CsKPd2Se4 (C2221), temperature: 300, mass of: K, mass: 132.9 by Boltzmann equation in r²SCAN+rVV10, with K's mass set to 132.9 -> average frequency-normalised phonon broadening at 300 K from Boltzmann transport in r2SCAN with a modified mass for one element 9.2 %